Calculated properties

Calculations on CaNi4Si4 (I4/m) with DFT (r2SCAN) yield a density of 4.93 g/cm³, an energy relative to competing phases of 44 meV per atom, an atomisation energy per atom of 4.90 eV atom⁻¹ and an electronic density of states at the Fermi level N(E_F) of 0.16 per eV per atom.
With DFT (LDA), we obtain for Y12Fe5Pb (Immm) a shear modulus G of 32 GPa and an E of 83 GPa.
With DFT (r2SCAN), we obtain for AuInGa2O6 (C2/m) a mean atomic volume of 11.7 Å³ per atom.
Calculations on Zn5Fe5GaGeS16 (P1) with DFT (r2SCAN) (remark: the magnetic order is undecided) yield a max. atomic moment of 3.51 μB, a magnetisation μ_0M of 0.10 T and an energy of the lowest non-ferromagnetic order relative to the ferromagnetic state of -470 meV per magnetic atom.
With DFT (r2SCAN), we obtain for Cs3Ag3Bi2 (Cmcm) a heat of formation of -0.32 eV atom⁻¹.
Calculations on the (331) surface of LiHfNiAl (F-43m) (no spin) with DFT (r2SCAN) (remark: may be polar) yield an E_surf of 1.93 J/m^2.
Calculations on ordered CsCuTe3.5Se0.5 (P21) with r²SCAN+rVV10 yield a mean atomic volume of 34.0 Å³ per atom.
With DFT (r2SCAN), we obtain for Hf2TaC (P21/m) a heat of formation of -0.54 eV atom⁻¹.
Calculations on Zn3CoTe4 (P-4m2) with r²SCAN+rVV10 yield a magnetic moment per atom of 0.00 μB per atom.
Calculations on MgB12H9 (P-3m1) with DFT (r2SCAN) yield a shear modulus G of 27 GPa and an E of 66 GPa.
Calculations on Ba4CuO4 (Cmc21) with DFT (r2SCAN) yield a density of 6.13 g/cm³, an energy relative to competing phases of 43 meV per atom, an atomisation energy per atom of 5.01 eV atom⁻¹ and an electronic density of states at the Fermi level N(E_F) of 0.02 per eV per atom.
Calculations on RuAl3 (P42/mnm) with DFT (r2SCAN) yield a density of 4.38 g/cm³, an energy relative to competing phases of 79 meV per atom and an atomisation energy per atom of 4.79 eV atom⁻¹.